DFT results

RhF₆ + CH₃OH → Rh(CH₃O)F₅ + HF (gas-phase protonolysis) by ωB97X-D3(BJ) -> Rh-F distance (reacting bond in the first reactant) 1.81 Å, Rh-F Mayer bond order (reacting bond in the first reactant) 0.90, Hirshfeld charge on the Rh in the first reactant 1.05 e, H-O distance (reacting bond in the second reactant) 0.96 Å, H-O Mayer bond order (reacting bond in the second reactant) 0.98